Calculated properties

* amorphous InGaZnO₄ cooled from the melt at 3 K/ps, O atom (bonded to 1 In, 1 Ga and 2 Zn; 3.71 Å from the defect) at interstitial H (charge -1; as H on metal; nearest metals Zn at 1.7 Å, In at 2.0 Å, Ga at 2.4 Å, Zn at 3.0 Å and Ga at 3.1 Å): HSE06 on r²SCAN geometries (remark: such values missed their lab check; a learned potential made the glass; usually not the lowest form at this charge) ¹⁷O quadrupole coupling C_Q (eQV_zz/h) -4.14 MHz